Simulation summary

Compound; Space group; Method; E_f [eV/atom]
FeSeF7; C2/c; r²SCAN+U+rVV10; -2.08
VO2F; P2_1/c; r²SCAN; -2.62
HfTiWAu; P4/nmm; r²SCAN; -0.27
Cu2CoO2; Cccm; r²SCAN+U; -0.71
KZn2Po2; P-1; r²SCAN; -0.51
YScZrO5; P-1; r²SCAN; -3.80
Ba2Sb2Te5; P2_1/c; r²SCAN; -0.99
MgAl2TeSe3; P2/m; r²SCAN+rVV10; -1.03